Computed values

Q: What does HSE give for MoB2O6 (C2, No. 5)?
A: The theoretical direct band gap is 5.82 eV, the theoretical band gap with SOC is 5.82 eV, the crystal density is 2.37 g/cc and the ΔE vs. competing phases is 52 meV per atom.